Calculated properties

Compound, Space group, System, Method, Remark, Result, experimental value
BaSrZrNbO₆, "F4̄3m, #216", "neutral antisite Zr on the Sr sublattice, 40 atoms/cell", optB88-vdW, -, electronic density of states near the Fermi level (within about 0.4 eV) 0.346 states/eV per atom, -
In3NAs2, Imm2, "(100) surface, 8.0 Å film", PBE+D3(BJ), doubtful: it includes the strain energy of another functional's geometry, surface energy σ 0.7 J/m2, -
ZrSiC₂ (112̄0) surface, "R3m, #160", film thickness 4.9 Å, LDA, doubtful: it includes the strain energy of another functional's geometry, surface energy σ 1.9 J/m2, -
InSn, "C2/m, #12", -, PBEsol, -, shortest interatomic distance 3.299 Å, -
SrMg, "Pm3̄m, #221", -, PET-OMAD-S (machine-learned potential), -, E_f -0.1 eV atom⁻¹, -
Ca₃Sr (111) surface, "Pm3̄m, #221", film thickness 9.7 Å, r2SCAN, -, electron work function 2.9 eV, -
WSeTe, P-3m1, "sheet, 3 layers", PBE+D3(BJ), doubtful, ionization energy 4.8 eV, -
Ga2PSb, I-42d, -, PBEsol, doubtful, ε_∞ (isotropic average) 14.35; static refractive index n(0) averaged over directions 3.788, -
α2-trititanium aluminide, -, -, PBEsol, -, cell parameter a 5.692 Å; lattice parameter c 4.599 Å, "a = 5.77, c = 4.62 Å (DO19)"
Ga4AlP5, I-4, "(100) surface, 8.7 Å film", PBE+D3, -, E_vac − E_CBM 3.3 eV, -
1T-HfS2, P-3m1, "sheet, 4 layers", HSE06@PBE, -, calculated lowest direct bandgap 2.886 eV, -
monoclinic CuF2, P21/c, "(010) surface, 11.6 Å film", PBEsol, -, electron work function 7.3 eV, -
oP10-iron tetraboride (010) surface, -, film thickness 7.9 Å, LDA, doubtful: it includes the strain energy of another functional's geometry, surface energy σ 4.4 J/m2, -
Ga₅As₃Sb₂, "Cm, #8", "neutral antisite Sb on the As sublattice (site 1 of 3), 30 atoms/cell", PBEsol, -, mean radial shift ⟨Δr⟩ of the defect's first neighbours (negative if inward) 0.135 Å; maximum atomic displacement in the host lattice 0.152 Å, -
HfNb₂Zr₃C₃N₃, "P31m, #157", -, PBE, -, electronic density of states near the Fermi level (within about 0.4 eV) 0.252 states/eV per atom; Voigt–Reuss–Hill shear modulus 148.2 GPa; polycrystalline Young's modulus (Hill) 371.3 GPa; highest phonon frequency at q = 0 for the cell used in the calculation 684.2 cm⁻¹; ΔE_mix vs. P3m1 HfZrCN and P3m1 NbZrCN 4.394 meV atom⁻¹, -
Zn6S5Se, P3m1, "B substituting for Zn (site 2 of 6), 1 in 18", PBE, -, cell parameter a 3.868 Å; lattice parameter c 18.78 Å; ⟨d⟩ from the doped site to its 4 NNs 1.984 Å; lattice volume change on a per-atom basis -1.767 %, -